Crystal & System & Functional & Remark & Energy change on adsorption of the intact molecule (negative if bound) [eV] \\
\hline
amorphous SiO$_2$ surface with an OH density of 4.1 nm⁻² & MoO2Cl2 adsorbed on a full inhibitor layer of tris(dimethylamino)(methyl)silane (bound by SiMe(NMe2)3 + H* → SiC5H15N2* + C2H7N; 1.4 per nm²), A = 1.45 nm² per cell & rev-vdW-DF2//r2SCAN+rVV10 & not checked against measurements; one patch of a glass that a learned potential made; the slab has a lower form & -0.49 \\